{"formula": "Li3FeO4", "sg": "P2/c", "xc": "r2SCAN+U", "formation enthalpy [eV per atom]": -1.8}
{"formula": "Li2MgSn2Se4", "sg": "R3m", "xc": "HSE06", "calculated band gap [eV]": 0.8}
{"formula": "Cd5OS4", "sg": "I-4m2", "xc": "r²SCAN", "net magnetization [Bohr magnetons per atom]": 0.0}
{"formula": "Sn4As2Se", "sg": "R-3m", "xc": "r2SCAN+rVV10", "formation enthalpy [eV per atom]": -0.2}
{"formula": "PtGaTe3Cl", "sg": "P-3m1", "xc": "r2SCAN+D4", "modulus of rigidity [GPa]": 16, "elastic modulus [GPa]": 40}
{"formula": "NdAlO3", "sg": "Imma", "xc": "HSE06", "remark": "4f levels left out", "calculated band gap [eV]": 5.2}
{"formula": "Mg2Ir6B", "sg": "Fm-3m", "case": "(111) surface", "xc": "RPA, on RPBE's structures", "RPA adsorption energy of CO [eV]": -1.91}
{"formula": "Hf2Ru5Ga2", "sg": "P-3m1", "xc": "r²SCAN", "remark": "the magnetic order is undecided", "largest atom-resolved magnetic moment [μB]": 1.61, "saturation magnetization [T]": 0.00, "magnitude of the spin polarization at the Fermi level [%]": 0.00, "energy of the lowest non-ferromagnetic order relative to the ferromagnetic state [meV per magnetic atom]": -2}
{"formula": "Hf3Zr2Pb2B8", "sg": "P-6m2", "xc": "r²SCAN", "crystallographic density D_x [g/cc]": 10.27, "crystal binding energy relative to isolated atoms [eV per atom]": 6.56, "D(E_F) [per eV per atom]": 0.275}
{"formula": "NaTlAg3Bi3Cr16O56", "sg": "I4", "xc": "r²SCAN", "volume [Å3/atom]": 15}
{"formula": "KAcMnWO6", "sg": "Pc", "xc": "HSE06", "formation enthalpy [eV per atom]": -2.5}
{"formula": "AlNbTe2I5", "sg": "C2/m", "xc": "r2SCAN+rVV10", "formation enthalpy [eV per atom]": -0.6}
{"formula": "orthorhombic Sc2Mo3O12", "xc": "r2SCAN+U", "crystallographic density D_x [g/cc]": 3.06, "energy relative to competing phases [meV per atom]": -63}
{"formula": "LaBO3", "sg": "R3m", "experiment": "LaBO3 (high-temperature monoclinic, P21/m): density 5.06 g/cm³ (directly measured density)", "xc": "r2SCAN+rVV10", "crystallographic density D_x [g/cc]": 5.49, "crystal binding energy relative to isolated atoms [eV per atom]": 7.13}
{"formula": "ScRh2Sb", "sg": "I4/mmm", "case": "(100) slab", "xc": "r²SCAN", "vacuum work function [eV]": 3.8}
{"formula": "ordered Ba2Ge0.5Si0.5", "sg": "P4/mmm", "xc": "r²SCAN", "volume [Å3/atom]": 43}